Computed values

We ran transition-state theory on PBEsol on a single Pt atom adsorbed at an A-type, square-microfaceted step of Rh(111) (remark: the same calculation in r2SCAN+rVV10 missed its lab check on barriers) and found that its hop-over (roll-over) step-descent rate per path at 25 °C is 180 s⁻¹, its hop-over (roll-over) step-descent rate per path at 100 °C is 17000 s⁻¹, its hop-over (roll-over) step-descent rate per path at 250 °C is 3.3e+06 s⁻¹ and its hop-over (roll-over) step-descent rate per path at 400 °C is 6e+07 s⁻¹. When a single Sb atom adsorbed at an A-type, square-microfaceted step of Re(0001) is calculated with transition-state theory on RPBE with r2SCAN+rVV10's prefactor (remark: the same calculation in r2SCAN+rVV10 missed its lab check on barriers), the hop-over (roll-over) step-descent rate per path at 25 °C is 3e+07 s⁻¹, the hop-over (roll-over) step-descent rate per path at 100 °C is 2.8e+08 s⁻¹, the hop-over (roll-over) step-descent rate per path at 250 °C is 3.6e+09 s⁻¹ and the hop-over (roll-over) step-descent rate per path at 400 °C is 1.5e+10 s⁻¹.